DFT results

formula; symmetry; case; method; remark; result
diamond cubic Si; Fd-3m, no. 227; Ge-Zn pair (Ge_Si–Zn_Si), q = -1, S = 1/2, approximate Cs symmetry; DD-PBE0 on HSE06 geometries; sensitive to the k-mesh; "sum of Ge atomic spin populations 0.26 electrons; sum of Si atomic spin populations 0.62 electrons; sum of Zn atomic spin populations 0.11 electrons"
gaseous InMe(OSiMe3); -; name: methyl(trimethylsiloxo)indium; binary-encounter-Bethe (BEB) theory on Hartree-Fock orbitals with an ωB97M-V threshold; not checked against measurements; "total electron impact ionisation cross-section at 8 eV 0.0656 Å²; total electron impact ionisation cross-section at 10 eV 0.370 Å²; total electron impact ionisation cross-section at 12 eV 0.955 Å²; total electron impact ionisation cross-section at 15 eV 2.59 Å²; total electron impact ionisation cross-section at 20 eV 7.23 Å²; total electron impact ionisation cross-section at 30 eV 13.6 Å²"
gaseous W(CH2SiH2CH2SiH2Cl)Cl4; -; -; ωB97X-D3(BJ); -; total dipole moment 0.71 D
amorphous TiO2 with 4.1 OH per nm²; -; "reaction O-H* + Ru(EtCp)2 → O-Ru(EtCp)* + EtCpH (Ru(EtCp)2 = bis(ethylcyclopentadienyl)ruthenium) at a full inhibitor layer of bis(dimethylamino)dimethylsilane (bound by SiMe2(NMe2)2 + H* → SiC4H12N* + C2H7N; 2.0 per nm²), less one molecule per cell,, 1.46 nm² cell, gas at 10 Pa"; transition-state theory on r²SCAN+rVV10; "not checked against measurements; from a constrained structure, not a true saddle; one patch of a glass that a learned potential made; with estimated vibrations"; "Arrhenius activation energy at 250 °C, relative to the adsorbed state 1.23 eV; log10(ν / s⁻¹) of the reaction out of the adsorbed state at 250 °C 12.7; lg(k/s⁻¹) for the reaction starting from the adsorbed state, 250 °C 0.9; log10 of the back-reaction rate constant in s⁻¹ at 250 °C 11.7; log10 of the reactive uptake coefficient at 250 °C -14.7"